With HSE06@PBE, we obtain for the (100) surface of InAl2P3 [Cmc21] (17.9 Å film) a CBM depth below vacuum of 3.66 eV.
With PBEsol+D3, we obtain for a sheet of BiSbSTe2 [R3m] (1 layer) (remark: doubtful) a CBM depth below vacuum of 4.92 eV.
Calculations on a nanosheet of 4H-tin diselenide [P63mc] (2 layers thick) with PBE+D3(BJ) yield an average nearest-neighbour interatomic distance of 2.726 angstrom, a separation of the outermost nuclei along the surface normal of 9.214 angstrom and an average spacing between neighboring layers of 6.021 angstrom.
Calculations on the (100) surface of WMo3N2 [Imm2] (4.2 Å film) with GGA-PBE yield an electronic density of states near the Fermi level (within about 0.2 eV) of 0.909 states/eV per atom.
With PBE+D3(BJ), we obtain for a sheet of In5GaTe2Se4 [Cm] (1 layer) (remark: doubtful) a CBM depth below vacuum of 4.47 eV.
Calculations on InScAl2O6 [Cm] with DFT-LDA yield a calculated band-gap energy of 2.65 eV.
With GGA-PBEsol, we obtain for the ordered W0.5Mo0.5B2(11-20) surface [R3m] (7.5 Å thick) an electronic density of states near the Fermi level (within about 0.2 eV) of 0.441 states/eV per atom.
With GGA-PBEsol, we obtain for the Fe3Sn(0001) surface [P63/mmc] (8.5 Å thick) (remark: doubtful) an electronic density of states near the Fermi level (within about 0.2 eV) of 0.839 states/eV per atom.
Calculations on Ti3NiSi4 [Pm] with GGA-PBE yield an electronic density of states near the Fermi level (within about 0.4 eV) of 0.572 states/eV per atom.
Calculations on vacancy-ordered double perovskite cesium platinum iodide with GGA-PBEsol yield a longitudinal sound velocity vl (polycrystalline) of 1.833 km/s, a transverse acoustic velocity vT in polycrystalline form of 1.031 km/s and a Debye temperature ΘD from the average sound velocity of 99.89 K.
Calculations on a neutral Hf monovacancy (VHf) (next to 3 Se and 3 Te) in Hf2SSe2Te [P3m1] (simulation box of 24 atoms) with r2SCAN+D3(BJ) yield an avg. 1NN radial relaxation around the defect (+ outward, − inward) of 0.102 angstrom and a largest displacement of a host atom of 0.419 angstrom.
Calculations on ordered Hf0.5Zr0.5O2 [I41/a] with RPBE yield an energy relative to the composition-weighted average of ZrO2 and HfO2 in their P42/nmc forms of 0.033 meV per atom.